Crystal & Symmetry & Case & Theory & Calculated band gap [eV] \\
\hline
Ti$_2$V$_2$Si$_2$C & Cm & - & SCAN & 0.00 \\
Fe3Pt2Ni & P3m1 & - & optB86b-vdW & 0.00 \\
Na$_2$SnBrI$_3$ & I4mm & at 6 gigapascals & GW (G0W0 from r²SCAN) & 0.61 \\
Hf$_4$Ti$_2$SiGe$_3$ & Amm2 & +2.4% [100] uniaxial strain, lateral dimensions fixed & HSE06 & 0.00 \\